formula; case; functional; remark; result
adsorbate-free Ir(111); N atom (bonded to H, and to 3 Ir of the surface) of intact adsorbed NH, surface coverage 0.98 nm⁻²; r2SCAN+rVV10; -; "bond length N-H 1.02 Å; shortest bond length N-Ir (to the surface) 2.00 Å; longest bond length N-Ir (to the surface) 2.01 Å; height above the adsorbate-free surface's top heavy atom 1.3 Å"
OH-terminated α-cristobalite SiO2(101) with 4.9 single Si-OH groups per nm²; "band of the bend of CH bonded to two C and Hf (mixed with the C-C stretch of CH bonded to two C and Hf; the 3rd highest in wavenumber of 6 such; 2 modes per cell) at the reacting site after the step O-Hf(C5H5)(NMe2)2* → O-HfH(C5H5)(NMe2)* + MeN=CH2 (earlier: HfCp(NMe2)3 binds at O-H and loses NMe2 as HNMe2), computational cell 1.6 nm² in area"; rev-vdW-DF2; "not checked against measurements; the product may have lower forms"; infrared intensity (per cell, field normal to the surface) 1.2 km/mol
chlorine transfer from adsorbed Ta(NH3)Cl4 to the N-terminated ε-TaN(10-11) surface to form adsorbed Ta(NH3)Cl3; -; harmonic transition-state theory on r2SCAN+rVV10//rev-vdW-DF2; "the same calculation in rev-vdW-DF2 missed its lab check on barriers; the saddle is mainly another motion than the bond's breaking"; "log10 of the forward rate constant in s⁻¹ (200 °C) 11.9; log10 of the forward rate constant in s⁻¹ (300 °C) 12.1; log10 of the forward rate constant in s⁻¹ (400 °C) 12.2; log10 of the backward rate constant in s⁻¹ (300 °C, per site at unit coverages) 1.0"
perovskite SrTiO3:Zr (1 Zr_Ti per 4 f.u.); monodomain P1 phase in a (001) film, misfit strain u_m = -1%, pseudocubic axes a ≤ b, constant-strain conditions, T = 0 K; LDA; "the same calculation in r2SCAN+rVV10 missed its lab check; for one orientation of the dopants; the cell is polar, so this may be a frozen ferroelectric's response; omits the quantum motion that keeps real SrTiO3 non-polar"; "mean static permittivity 195; static permittivity normal to the film 46.2; static permittivity along a 270; static permittivity along b 270; static permittivity along c 46.2"